{"compound": "the reaction Rh(cod)(Cp)* → Rh(cyclo[CH2CH2CHCHCH2CHCHCH])(Cp)* + H* on Rh(111) precovered with 1.3 (Cp) per nm²", "system": "1.57 nm² cell, cod: 1,5-cyclooctadiene", "method": "rev-vdW-DF2", "remark": "this method missed its lab check on clean surfaces' barriers; any barrier to entering the layer is left out", "E_a,app (from the gas-phase reactant) [eV]": -0.47}
{"compound": "the reaction C2H6* → 2 CH3* on Ru(10-15)", "method": "RPBE//rev-vdW-DF2", "E_a,app (from the gas-phase reactant) [eV]": 1.81}
{"compound": "the reaction Mo(CH2CHCH2)Cp(CO)2* → Mo(CH2CHCH2)(CO)2* + (Cp)* on Mo(110) precovered with 4.6 H per nm²", "system": "1.75 nm² cell", "method": "RPBE//rev-vdW-DF2", "remark": "DFT didn't follow the whole path", "E_a,app (from the gas-phase reactant) [eV]": -0.07}
{"compound": "surface reaction CH3Cl(a) → CH3(a) + Cl(a) on the Si termination of hexagonal MoSi2(10-11)", "method": "RPBE//rev-vdW-DF2", "E_a,app (from the gas-phase reactant) [eV]": 1.30}
{"compound": "loss of iodine from SiI3OC(CH3)(CHC(CH3)(O))* to form SiI2OC(CH3)(CHC(CH3)(O))* and I* on the RuSi(110) facet (CsCl-type, Ru/Si-terminated)", "method": "rev-vdW-DF2", "remark": "this method missed its lab check; it probably has a faster way to split", "E_a,app (from the gas-phase reactant) [eV]": -1.59}
{"compound": "loss of one H atom from adsorbed CH3CH2OH to the Ir(111) surface, leaving CH2CH2OH* and H*, at a fluorine precoverage of 11.6 atoms per nm²", "system": "surface cell area 1.03 nm²", "method": "rev-vdW-DF2", "remark": "this method missed its lab check on clean surfaces' barriers; any barrier to entering the layer is left out", "E_a,app (from the gas-phase reactant) [eV]": -1.66}
{"compound": "reaction Cu(acac)2* → Cu(CH3C(O)CHC(CH2)O)(acac)* + H* on Al-terminated θ-CuAl2(001) precovered with 21.9 Cu per nm²", "system": "1.83 nm² cell, acac: acetylacetonate", "method": "optB88-vdW//rev-vdW-DF2", "remark": "the same calculation in rev-vdW-DF2 missed its lab check on clean surfaces' barriers; counts from the reactant's rearranged layer; the top may be too high, as its layer is in a higher form than the reactant's; the layer is metastable", "E_a,app (from the gas-phase reactant) [eV]": -2.58}
{"compound": "the reaction Si3H8* → SiH3SiHSiH3* + H* on Si-terminated C49-TiSi2(021) (axes a < c < b)", "method": "optB88-vdW//rev-vdW-DF2", "remark": "the same calculation in rev-vdW-DF2 missed its lab check; further bonds break past the saddle", "E_a,app (from the gas-phase reactant) [eV]": -0.82}
{"compound": "the reaction Hacac* → acac* + H* on Cu(111)", "system": "Hacac: acetylacetone (enol), acac: acetylacetonate", "method": "RPBE//rev-vdW-DF2", "E_a,app (from the gas-phase reactant) [eV]": 1.85}
{"compound": "dissociation of adsorbed CoH(PF3)4 into adsorbed CoH(PF3)3 and PF3 on the Si-terminated CoSi2(111) surface", "method": "RPBE//rev-vdW-DF2", "E_a,app (from the gas-phase reactant) [eV]": 2.07}